formula, space group, case, functional, remark, result
Ti₆GaO, R3̄, -, r2SCAN meta-GGA, -, density ρ 5.150 g/cm^3; average distance from each atom to its closest neighbor 2.169 Å; a 7.773 Å; cell parameter along the c axis 6.894 Å; mean distance between the oxygen site and the 6 closest atoms 2.080 Å
Sn₄PbGeSi₂, Cm, (001) in-plane biaxial strain of +3%, r2SCAN meta-GGA, without LO-TO splitting, maximum zone-center phonon frequency (no LO-TO splitting) 340 1/cm